Computed values

According to vdW-DF-C09, a neutral vacant silicon site (VSi) (site 3 of 4) in Ir2PtNiSi4 [Pm] (32 atoms/cell) has a density of states N(E) averaged over approximately E_F ± 0.4 eV of 0.300 states/eV per atom. According to DFT-PBEsol, Hf4CN3 [C2/m] has a density of states N(E) averaged over approximately E_F ± 0.2 eV of 0.260 states/eV per atom.